Calculations on MnSn2SbS5 [Cmc2_1, no. 36] with r2SCAN+rVV10 yield a log moment slope with log volume of -0.08 and a hydrostatic bulk modulus of 18.7 GPa.

With r2SCAN, we obtain for Fe2Co3Ni [Cmmm, no. 65] a log moment slope with log volume of 0.47 and a hydrostatic bulk modulus of 200 GPa.

With r2SCAN, we obtain for CaAg2IrF8 [P2/m] a log moment slope with log volume of 0.05 and a hydrostatic bulk modulus of 44.9 GPa.

Calculations on TiNbV4 [F-43m, no. 216] with r2SCAN yield a log moment slope with log volume of 5.22 and a hydrostatic bulk modulus of 169 GPa.

With r2SCAN, we obtain for Sc2Fe2In [C2/m] a log moment slope with log volume of 0.69 and a hydrostatic bulk modulus of 85.3 GPa.

Calculations on V3S4 [C2/m, no. 12] with r2SCAN yield a log moment slope with log volume of 0.72 and a hydrostatic bulk modulus of 83.0 GPa.

Calculations on Ti2AlSi2 [P4/mbm, no. 127] with r2SCAN yield a log moment slope with log volume of 2.05 and a hydrostatic bulk modulus of 142 GPa.

With r2SCAN, we obtain for V2AuN [R-3m, no. 166] a log moment slope with log volume of 3.76 and a hydrostatic bulk modulus of 194 GPa.